the gas-phase ligand exchange Rh(CH2CHCH2)(CO)2 + SiH3N(CH3)2 → Rh(N(CH3)2)(CO)2 + SiH3CH2CHCH2 by ωB97X-D3(BJ) → Rh-N bond length in the first product (bond formed by the reaction) 1.91 angstrom, Mayer bond order of the new Rh-N bond in the first product 0.80, net atomic charge of Rh in the first product by Hirshfeld partitioning 0.22 e, newly formed Si–C bond distance in product 2 1.88 angstrom, Si–C Mayer bond order in the second product (new bond) 1.03, Hirshfeld charge on Si in the second product 0.31 e
reactant complex of the gas-phase oxygen transfer Rh(acac) + N2O → RhO(acac) + N2, triplet; acac: acetylacetonate by ωB97X-D3(BJ) → Rh–N distance for the extra bond between the two reactants 2.04 angstrom, MBO of the extra Rh–N bond between the two reactants 0.35, Hirshfeld partial charge summed over the first reactant's atoms -0.04 e, net spin population on the first reactant fragment 1.98
gas-phase proton-transfer reaction RhH(CO)4 + N2H4 → Rh(NH2NH)(CO)4 + H2 by ωB97X-D3(BJ) (remark: a species has a lower, rearranged form) → Rh-N bond length in the first product (bond formed by the reaction) 2.07 angstrom, Mayer bond order of the new Rh-N bond in the first product 0.93, net atomic charge of Rh in the first product by Hirshfeld partitioning 0.23 e